Computed values

Formula; System; Theory; Remark; Specific resistance added to the clean boundary's [fΩ m²]; Specific resistance [fΩ m²]; Mean electron reflection probability (incident from the (3 -4 0) grain) [%]; Mean electron reflection probability (incident from the (2 -11 10) grain) [%]; Landauer conductance per area [×10¹⁵ S/m²]
O interstitial at the asymmetric Σ75 (3 4̄ 0)/(2 1̄1 10) grain boundary in fcc Ir (misorientation 52.2°); 132 sites prescreened with a machine-learned potential, this one at rank 94 from the most stable, 0.9 solute atoms per square nanometre; LAK + Landauer transport; "the same calculation in r2SCAN missed its lab check on pure metals' clean boundaries; the solute changed the boundary's structure"; 0.063; 0.679; 57.8; 57.1; 0.8462